Compound & Space group & Functional & Magnetic moment [μ_B/atom] \\
\hline
Sc3Ru3GeAs2 & P-62m & r2SCAN meta-GGA & 0.0 \\